Simulation summary

| Formula | Space group | System | Method | Remark | Result |
|---|---|---|---|---|---|
| wurtzite AlN | P63mc | Au on Al's site, charge 0, spin 1, about C1 symmetry, nucleus: N with 3 Al at 1.83 to 1.88 Å and 1 Au at 2.12 Å, 2.12 Å from the atom with the most spin | r2SCAN on HSE06 geometries | in a test radical the isotropic part was over 25% off the all-electron value | isotropic ¹⁴N hyperfine coupling a 6.75 MHz; axial ¹⁴N hyperfine coupling b (A∥ = a + 2b) 4.37 MHz |
| sinoite (disilicon dinitride oxide) | - | complex formed by an Al atom occupying a Si lattice site and a B atom occupying a Si lattice site, charge -1, spin 1/2, about C1 symmetry, nucleus: N with 1 B at 1.62 Å, 1 Si at 1.77 Å and 1 Al at 1.90 Å, with the most spin | DD-PBE0 on HSE06 geometries | - | isotropic ¹⁴N hyperfine coupling a 30.1 MHz; axial ¹⁴N hyperfine coupling b (A∥ = a + 2b) 40.0 MHz; quadrupole coupling eQVzz/h of ¹⁴N 5.00 MHz; net spin on the atom (in its Voronoi cell) 0.859 electrons |
| zinc-blende indium phosphide | F-43m | complex formed by a N atom occupying a P lattice site and a missing P atom, charge 0, spin 1/2, about C1 symmetry, nucleus: N with 4 In at 2.22 to 2.25 Å, part of the defect, 2.25 Å from the atom with the most spin | PBEsol on HSE06 geometries | this charge is never the stable one | isotropic ¹⁴N hyperfine coupling a 48.0 MHz; axial ¹⁴N hyperfine coupling b (A∥ = a + 2b) 2.84 MHz; quadrupole coupling eQVzz/h of ¹⁴N -0.41 MHz; net spin on the atom (in its Voronoi cell) 0.087 electrons |
| h-boron nitride | P63/mmc | complex formed by a N-on-B antisite defect and an interstitial H atom, at the measured lattice, charge -2, spin 1/2, about C1 symmetry, nucleus: N with 1 N at 1.35 Å and 2 B at 1.44 to 1.51 Å, 1.35 Å from the atom with the most spin | r2SCAN on HSE06 geometries | in a test radical the isotropic part was over 25% off the all-electron value | isotropic ¹⁴N hyperfine coupling a 51.5 MHz; axial ¹⁴N hyperfine coupling b (A∥ = a + 2b) 21.0 MHz |
| wurtzite gallium nitride | - | complex formed by a Mn atom occupying a Ga lattice site and a S atom occupying a N lattice site, charge 0, spin 5/2, about Cs symmetry, nucleus: N with 3 Ga at 1.91 Å and 1 Mn at 2.03 Å, 2.03 Å from the atom with the most spin | PBEsol on HSE06 geometries | - | isotropic ¹⁴N hyperfine coupling a 0.39 MHz; axial ¹⁴N hyperfine coupling b (A∥ = a + 2b) 0.31 MHz; quadrupole coupling eQVzz/h of ¹⁴N -1.51 MHz; net spin on the atom (in its Voronoi cell) 0.102 electrons |
| β-silicon nitride | P63/m | Hg atom occupying a Si lattice site, charge 0, spin 1, about Cs symmetry, nucleus: N with 2 Si at 1.71 Å and 1 Hg at 2.16 Å, 3.15 Å from the atom with the most spin | r2SCAN on HSE06 geometries | in a test radical the isotropic part was over 25% off the all-electron value | isotropic ¹⁴N hyperfine coupling a 15.3 MHz; axial ¹⁴N hyperfine coupling b (A∥ = a + 2b) 12.4 MHz |
| ordered Hf0.5Zr0.5O2 | Pc | complex formed by a N atom occupying an O lattice site and a Sc atom occupying a Hf lattice site, polar orthorhombic phase, Hf and Zr in alternate (001) planes, charge +1, spin 1/2, on the O site with 2 Hf and 1 Zr at a mean 2.11 Å, about C1 symmetry, nucleus: N with 1 O at 1.39 Å, 1 Sc at 2.08 Å and 1 Zr at 2.21 Å, part of the defect and with the most spin | HSE06 | - | isotropic ¹⁴N hyperfine coupling a 29.0 MHz; axial ¹⁴N hyperfine coupling b (A∥ = a + 2b) 39.7 MHz; quadrupole coupling eQVzz/h of ¹⁴N -7.28 MHz; field-gradient asymmetry η 0.49; net spin on the atom (in its Voronoi cell) 0.777 electrons; net s spin on the atom (in its PAW sphere) 0.020 electrons |
| diamond (carbon) | - | NV center, charge 0, spin 1/2, about Cs symmetry, nucleus: N with 3 C at 1.47 to 1.48 Å, part of the defect, 2.74 Å from the atom with the most spin | HSE06 | may be spin-contaminated | isotropic ¹⁴N hyperfine coupling a 6.92 MHz; axial ¹⁴N hyperfine coupling b (A∥ = a + 2b) 1.58 MHz; quadrupole coupling eQVzz/h of ¹⁴N -6.64 MHz; field-gradient asymmetry η 0.00; net spin on the atom (in its Voronoi cell) 0.023 electrons; net s spin on the atom (in its PAW sphere) 0.002 electrons |